According to PBE+D3(BJ), rock-salt MgS [Fm-3m] (+2% biaxial strain in the (001) plane, other dimensions held) has an electron effective mass of 0.34 m_e.